DFT results

the reaction SiH2F* → SiH2* + F* on Ni/Si-terminated NiSi(010) (axes b < a < c) by r²SCAN+rVV10//rev-vdW-DF2 (remark: the same calculation in rev-vdW-DF2 missed its lab check; a bond is so stretched that an adsorbate may be little more than its pieces) => activation barrier relative to the adsorbed reactant 0.35 eV
the reaction AlH3Cl* → AlH3* + Cl* on Al-terminated Ni2Al3(10-11) by r²SCAN+rVV10//rev-vdW-DF2 (remark: the same calculation in rev-vdW-DF2 missed its lab check) => activation barrier relative to the adsorbed reactant 0.37 eV